Sn16O31Se (space group Fmm2) | r2SCANh | magnetization M 0.00 μ_B/atom
Ag2Ga2TeS3 (space group C2) | r2SCAN+rVV10 | magnetization M 0.00 μ_B/atom
NiTa2O6 (space group P4_2/mnm) | HSE06 | magnetization M 0.00 μ_B/atom
GeNb2O6 (space group Pnma) | r2SCAN | magnetization M 0.00 μ_B/atom
Ag24RhSb7O32 (space group P1) | r2SCAN (remark: the magnetic order is undecided) | magnetization M 0.03 μ_B/atom
MgCdSi2As4 (space group I-4) | HSE06 | magnetization M 0.00 μ_B/atom
Bi2GeO5 (space group Cmc2_1) | r2SCAN+rVV10 | magnetization M 0.00 μ_B/atom
Pb7Ni8InI8O48 (space group P1) | r2SCAN (remark: the magnetic order is undecided) | magnetization M 0.10 μ_B/atom
CaBe2Ge2-type SrPd2Sb2 | r2SCAN+rVV10 | magnetization M 0.00 μ_B/atom
MnSeO3 (space group P2_1/c) | r2SCAN+U | magnetization M 0.00 μ_B/atom
Ca6Pd5 (space group C2/m) | r2SCAN-L | magnetization M 0.00 μ_B/atom
K2LiTa6O12(PO4)3 (space group P1) | HSE06 | magnetization M 0.00 μ_B/atom